Calculated properties

Crystal	Symmetry	System	Functional	Result	observed
intermetallic ZrMn	Pm-3m	no spin	DFT (r2SCAN)	density 7.59 g/cm³; cohesive energy 4.26 eV/atom; states at Fermi level 1.146 per eV per atom	-
K₅AuO₂I₂	Pbam	-	DFT (r2SCAN)	density 4.03 g/cm³; energy above competing phases -35 meV/atom; cohesive energy 3.00 eV/atom	-
intermetallic RbAu₃Tl	Cmcm	-	DFT (r2SCAN)	density 8.65 g/cm³; energy above competing phases 135 meV/atom; cohesive energy 2.72 eV/atom; states at Fermi level 0.32 per eV per atom	-
CsNbCl3	P63/mmc	-	r2SCAN+rVV10	density 4.06 g/cm³; cohesive energy 4.11 eV/atom	-
CeAl2	P6/mmm	-	DFT (r2SCAN)	density 4.72 g/cm³; energy above competing phases 62 meV/atom; cohesive energy 4.18 eV/atom; states at Fermi level 0.98 per eV per atom	CeAl2 (Fd-3m): density 4.924 g/cm³ (X-ray density)
Li3Ru	Cmcm	-	DFT (r2SCAN)	density 3.07 g/cm³; cohesive energy 2.17 eV/atom; states at Fermi level 0.599 per eV per atom	-
WMo2B3	Cmcm	-	DFT-PBE	density 10.83 g/cm³; energy above competing phases 6 meV/atom; cohesive energy 7.09 eV/atom; states at Fermi level 0.45 per eV per atom	-
LiSrSb (lithium strontium antimonide)	Pnma	-	DFT (r2SCAN)	density 4.35 g/cm³; cohesive energy 3.11 eV/atom	-
PHF2	P212121	-	r2SCAN+D4	density 2.28 g/cm³	-
CsCl-type LiAu	Pm-3m	-	DFT (r2SCAN)	density 11.44 g/cm³; cohesive energy 3.03 eV/atom; states at Fermi level 0.22 per eV per atom	-
Ta₃VC₃ (tantalum vanadium carbide)	R3m	-	DFT (r2SCAN)	density 12.76 g/cm³; energy above competing phases 38 meV/atom; cohesive energy 8.00 eV/atom; states at Fermi level 0.29 per eV per atom	-
intermetallic Ca₄Pd₂Pt₃Au₃	C2/m	-	DFT (r2SCAN)	density 10.98 g/cm³; energy above competing phases 14 meV/atom; cohesive energy 4.50 eV/atom; states at Fermi level 0.37 per eV per atom	-
RbLaO2	R-3m	-	r2SCAN+U	density 5.38 g/cm³; energy above competing phases -118 meV/atom	-
LaMnBiO (lanthanum manganese bismuth oxide)	P4/nmm	-	r2SCAN+rVV10	density 7.86 g/cm³; energy above competing phases -41 meV/atom; cohesive energy 5.18 eV/atom	-
BaFe₂O₄ (barium iron oxide)	Ama2	-	PBE+U	density 4.46 g/cm³	BaFe2O4 (hexagonal, P63/mmc): density 4.78 g/cm³ (298 K, X-ray)
Cs₃Co₂Cl₉ (cesium cobalt chloride)	P-3m1	-	r2SCAN+U+rVV10	density 3.73 g/cm³; energy above competing phases 82 meV/atom; states at Fermi level 0.43 per eV per atom	-